Simulation summary

With optB88-vdW//r²SCAN+rVV10, we obtain for the reaction Ge-H* + BuSH → Ge-SBu* + H2 (BuSH = butanethiol) on Si0.5Ge0.5(100), with OH on each dimer's Si and H on its Ge, on alternate sides of the row (1.22 nm² supercell) (remark: r2SCAN+rVV10 missed its lab check on barriers; one random arrangement of the alloy) a transition-state energy relative to the adsorbed state of 1.46 eV and an apparent barrier (transition state vs. separated reactants) of 0.69 eV.
With B2GP-PLYP-D3(BJ)//ωB97X-D3(BJ), we obtain for Cl⁻ formation from gaseous SnOCl2 by electron-induced ion-pair dissociation, leaving a rearranged SnOCl⁺ fragment (remark: not checked against measurements) a 0 K thermochemical threshold energy of 8.03 eV.
Calculations on substitutional Ge_(1−x)P_x (Fd-3m, x = 3.12%, [P] = 1.4×10²¹ cm⁻³) (periodically doped with neutral impurities, r2SCAN cell parameters from before doping, excluding SOC, CB edge read at the L point) with LAK on r²SCAN geometries (remark: the same calculation in HSE06 missed its lab check; the sampled k-points may miss some valleys) yield an absorption-edge upshift ΔE (undoped host + jellium, same electron concentration n) of 0.470 eV, a m*_opt (undoped host + jellium, same electron concentration) of 0.214 m_0 and an unscreened ω_p of the jellium-compensated pristine host at equal electron concentration of 2.97 eV.
Calculations on the reaction 3 Rh(CH2CHCH2)(CO)2(g) + 4/3 Si3H8(g) → Rh3Si4(s) + 3 CH3CHCH2(g) + 6 CO(g) + 23/6 H2(g) with ωB97M-V with measured sublimation enthalpies and rev-vdW-DF2's formation energy of the solid (remark: this method missed its lab check) yield a ΔH_298K for the reaction of -7.30 eV.